Calculated properties

With r2SCAN meta-GGA, we obtain for Na₂OsTaO₆ (P2₁/c) a volume of 11.4 Å³/atom.
Calculations on CsKV₂Cl₆ (Pmmn) with r2SCAN+rVV10 yield a formation energy of -2.05 eV/atom.